* wurtzite InN (P63mc), C on N's site, neutral, 1 unpaired electron: hybrid DFT (HSE06) (remark: rough, as its electronic state depends on the k-points; one k-point may split these falsely by several percent) on-site force constant of C (softest direction) 8.5 eV/Å², on-site force constant of C (intermediate direction) 12.1 eV/Å², on-site force constant of C (stiffest direction) 14.3 eV/Å²